Calculated properties

| Formula | Method | Remark | Activation enthalpy at 298 K (one step) [kJ/mol] |
|---|---|---|---|
| gas-phase reaction SeHPh → Se + C6H6 | CCSD(T)//PBE0-D3(BJ) | not checked against measurements; the products need a change of spin | 195.1 |